DFT results

[r²SCAN] Ti₃InN₄ (Pm3̄m, no. 221): density of electronic states g(E) within roughly 0.4 eV on either side of the Fermi level = 0.453 states/eV per atom, formation energy referenced to the Fm3̄m phases of TiN and InN = 244.8 meV per atom